Simulation summary

* ZnMoN2 in P63/mmc: GGA-PBEsol (remark: doubtful: the gap is so narrow that the bands may be inverted) electron effective mass 0.50 m_e
* Mg3InGaO6 in R3m: GGA-PBEsol electron effective mass 0.29 m_e
* Al4 As4 Ga1 Sb1 in I-4m2: MS-PBEl electron effective mass 0.14 m_e
* Bi1 Ge1 I1 O2 in I4mm: mBJ (remark: doubtful) electron effective mass 0.39 m_e
* Br2 Cl2 Rb2 Zn1 in I4/mmm: LDA+U electron effective mass 0.43 m_e
* Ga5Al3Sb8 in P3m1: GGA-PBEsol (remark: doubtful: the gap is so narrow that the bands may be inverted) electron effective mass 0.05 m_e
* Al3 In1 P3 Sb1 in Pmm2: LAK electron effective mass 0.32 m_e
* Cd4 Mg1 Se4 Te1 in Imm2: HISS electron effective mass 0.15 m_e